## AgP2 (P21/c), temperature: 600, bands: hse06, carriers: holes, doping: 19
r2SCAN's bands fitted to HSE06's (with spin-orbit coupling) results
band gap of the bands used, in HSE06 with spin-orbit coupling: 1.23 eV

## Cd1 Cu2 Ge1 S2 Se2 (C2)
r2SCAN's bands fitted to HSE06's (with spin-orbit coupling) results
band gap of the bands used, in HSE06 with spin-orbit coupling: 1.18 eV

## Al1 P1 Te4 (P-42c), temperature: 900, bands: hse06, carriers: electrons, doping: 19
r2SCAN's bands fitted to HSE06's (with spin-orbit coupling) results
band gap of the bands used, in HSE06 with spin-orbit coupling: 1.00 eV

## FeInGa2 (P21/c), temperature: 300, bands: hse06, carriers: holes, doping: 19
r2SCAN's bands fitted to HSE06's (with spin-orbit coupling) results
band gap of the bands used, in HSE06 with spin-orbit coupling: 0.81 eV

## Ag3 P6 Si3 Sn2 (I-43m), temperature: 900, bands: hse06, carriers: holes, doping: 19
r2SCAN's bands fitted to HSE06's (with spin-orbit coupling) results
band gap of the bands used, in HSE06 with spin-orbit coupling: 0.49 eV

## Cu1 P3 Sr1 (P212121), temperature: 600, bands: hse06, carriers: holes, doping: 19
r2SCAN's bands fitted to HSE06's (with spin-orbit coupling) results
band gap of the bands used, in HSE06 with spin-orbit coupling: 1.34 eV

## Al2 Hg1 Sb4 Si1 (I-42m), temperature: 600, bands: hse06, carriers: electrons, doping: 19
r2SCAN's bands fitted to HSE06's (with spin-orbit coupling) results
band gap of the bands used, in HSE06 with spin-orbit coupling: 0.92 eV

## GeSiSe3 (C2/m)
r2SCAN's bands fitted to HSE06's (with spin-orbit coupling) results
band gap of the bands used, in HSE06 with spin-orbit coupling: 1.55 eV

## Cl1 Cu1 Pd1 Se2 (Pnma), temperature: 600, bands: hse06, carriers: electrons, doping: 19
r2SCAN's bands fitted to HSE06's (with spin-orbit coupling) results
band gap of the bands used, in HSE06 with spin-orbit coupling: 1.32 eV

## Cu9Sc5Se12 (Cm), temperature: 300, bands: hse06, carriers: electrons, doping: 19
r2SCAN's bands fitted to HSE06's (with spin-orbit coupling) results
band gap of the bands used, in HSE06 with spin-orbit coupling: 0.76 eV

## Se2 Te7 (P2/c), temperature: 300, bands: hse06, carriers: holes, doping: 19
r2SCAN's bands fitted to HSE06's (with spin-orbit coupling) results
band gap of the bands used, in HSE06 with spin-orbit coupling: 1.11 eV

## As2 Mg1 Se2 Te2 (R-3m)
r2SCAN's bands fitted to HSE06's (with spin-orbit coupling) results
band gap of the bands used, in HSE06 with spin-orbit coupling: 0.64 eV